Calculated properties

r2SCAN and PBEsol+U gives Ag2NiGeS4 [P1] (remark: signs depend on the cell's orientation) a piezoelectric polarisation per unit strain, e31 of 0.01 C m⁻², a piezoelectric polarisation per unit strain, e32 of 0.03 C m⁻², a piezoelectric polarisation per unit strain, e33 of -0.06 C m⁻², a piezoelectric polarisation per unit strain, e34 of 0.02 C m⁻², a piezoelectric polarisation per unit strain, e35 of 0.00 C m⁻² and a piezoelectric polarisation per unit strain, e36 of 0.03 C m⁻².
r2SCAN+U and HSE06 predicts that corkite (PbFe₃PO₁₄SH₆) (remark: signs depend on the cell's orientation) has a piezoelectric polarisation per unit strain, e15 of -0.29 C m⁻², a piezoelectric polarisation per unit strain, e22 of 0.29 C m⁻², a piezoelectric polarisation per unit strain, e31 of 0.00 C m⁻² and a piezoelectric polarisation per unit strain, e33 of -0.37 C m⁻².
r²SCAN predicts that Zr₃Lu₄O₁₂ [P1] (remark: signs depend on the cell's orientation) has a piezoelectric polarisation per unit strain, e31 of -0.02 C m⁻², a piezoelectric polarisation per unit strain, e32 of -0.21 C m⁻², a piezoelectric polarisation per unit strain, e33 of -0.25 C m⁻², a piezoelectric polarisation per unit strain, e34 of 0.05 C m⁻², a piezoelectric polarisation per unit strain, e35 of 0.02 C m⁻² and a piezoelectric polarisation per unit strain, e36 of -0.01 C m⁻².
r2SCAN+rVV10 and r2SCAN gives Cd₃Te₂Se [Cc] (remark: signs depend on the cell's orientation) a piezoelectric polarisation per unit strain, e11 of 0.10 C m⁻², a piezoelectric polarisation per unit strain, e12 of -0.10 C m⁻², a piezoelectric polarisation per unit strain, e13 of -0.01 C m⁻², a piezoelectric polarisation per unit strain, e15 of 0.07 C m⁻², a piezoelectric polarisation per unit strain, e24 of 0.08 C m⁻² and a piezoelectric polarisation per unit strain, e26 of -0.10 C m⁻².